Q: What does r²SCAN give for the (100) surface of BaAg2Al2 in I4/mmm (8.9 Å film)?
A: The work function is 3.2 eV.

Task: estimate the GGA-PBEsol result for V3Ru3Ga2 (11-20) in R3m (6.3 Å film).
Answer: work function 4.7 eV

Q: What does r²SCAN give for the (001) surface of LaPtAl in Pnma (15.6 Å film)?
A: The work function is 2.7 eV.

Task: estimate the r2SCAN+D3(BJ)+SOC result for Ca2Pd6Sn (0001) in P-3m1 (11.9 Å film).
Answer: work function 4.5 eV

Q: What does LDA give for MgYPt2 (110) in Fm-3m (4.7 Å film)?
A: The work function is 3.2 eV.

Task: estimate the optPBE-vdW result for a neutral I vacancy in a sheet of Mg2MnI6 (36-atom cell).
Answer: work function 4.0 eV

Q: What does r2SCAN+SOC give for TiPtSi2 (100) in Pmn21 (4.0 Å film)?
A: The work function is 4.6 eV.

Task: estimate the HSE06 result for Pt2Pd3Cu (101) in P4/mmm (10.7 Å film).
Answer: work function 4.9 eV

Q: What does mTASK give for the (001) surface of RuAl2 in I4/mmm (8.4 Å film)?
A: The work function is 2.0 eV.

Task: estimate the GGA-PBEsol result for the (010) surface of Au3In2Bi in Cmcm (3.8 Å film).
Answer: work function 4.0 eV

Task: estimate the GGA-PBEsol result for Nb2Pt3 (001) in Immm (14.2 Å film).
Answer: work function 5.3 eV

Task: estimate the GGA-PBEsol result for the (110) surface of LaPt3Al2 in Cmcm (12.7 Å film).
Answer: work function 3.9 eV

Q: What does LDA give for SrMgAu2Ga2 (10-10) in P-3m1 (3.9 Å film)?
A: The work function is 4.0 eV.

Q: What does HSE12s give for LaAg2Zn2 (100) in I4/mmm (8.5 Å film)?
A: The work function is 3.4 eV.

Q: What does r²SCAN give for MgY2S3 (10-10) in P-3m1 (9.8 Å film)?
A: The work function is 3.7 eV.

Task: estimate the GAM result for AgBi2F8 (110) in C2/m (7.0 Å film).
Answer: work function 6.7 eV